DFT results

Formula, Symmetry, Theory, Result
Mg2MnBr6, R-3, evGW@r2SCAN, computed band gap 6.54 eV
CdCr2GeO6, "R3, no. 146", mTASK, maximum local spin moment 3.142 μ_B